## CCl₄ (C2/c), at 8 GPa
vdW-DF3-opt1 results
computed band gap: 3.57 eV

## strontium ruthenium manganese oxide Sr₂RuMnO₆ (P4/mbm)
r2SCAN results
crystallographic density D_x: 6.037 g/cc
avg. NN distance r_NN: 2.085 angstrom
unit-cell parameter a: 5.458 angstrom
unit-cell parameter c: 7.891 angstrom